First-principles data

SiH3N(C(CH3)(NCH3))(CH3)* → Me-amd* + SiH3* on the Ru(0001) surface, Me-amd: N,N'-dimethylacetamidinate by RPBE//rev-vdW-DF2 (remark: it probably has a faster way to split; only an estimate, as no saddle converged; a reactant or product has no intact minimum) -> transition-state energy relative to the gas-phase reactant -1.14 eV
reaction Rh(acac)3* → Rh(CH3C(O)CHC(CH2)O)(acac)2* + H* on Rh(111) precovered with 5.1 H per nm², 1.57 nm² cell, acac: acetylacetonate by RPBE//rev-vdW-DF2 (remark: any barrier to entering the layer is left out) -> transition-state energy relative to the gas-phase reactant 2.29 eV